DFT results

[HSE06 hybrid DFT] ZnPt3O6 [Cmmm], (021) surface, ending in 2 O over O, from the bulk band edges: ionization potential = 5.97 eV
[HSE06 hybrid DFT] WZ InP (10-10) surface, top layer InP, then InP, from the bulk band edges: ionization potential = 5.54 eV [experiment: InP (F-43m): ionisation energy = 5.85 eV]
[r2SCAN+rVV10] Ba2LaInTe5 [Cmc21], (100) surface, ending in Ba2LaInTe5 over Ba2LaInTe5, from the bulk band edges: ionization potential = 4.81 eV
[HSE06 hybrid DFT] NH4Ga(NH3)F4 [C2/m], (110) surface, ending in H over H and NH2, from the bulk band edges: ionization potential = 8.11 eV
[r2SCAN meta-GGA] FeLaAsO (113) surface [P4/nmm, #129], top layer half a plane of Fe2As2, then La, 2 O, La, Fe2As2 and La, from the bulk band edges: ionization potential = 3.53 eV
[r2SCAN meta-GGA] C40 CrSi2 [P6222], (10-10) surface, ending in Cr over 2 Si, from the bulk band edges: ionization potential = 3.80 eV
[HSE06 hybrid DFT] NbBiO4 (011) surface [P-1, #2], top layer O, then O and O, from the bulk band edges: ionization potential = 8.07 eV
[r2SCAN meta-GGA] TaSr3NaO6 (11-20) surface [R-3c, #167], top layer 2 Sr, then 2 O, from the bulk band edges: ionization potential = 3.92 eV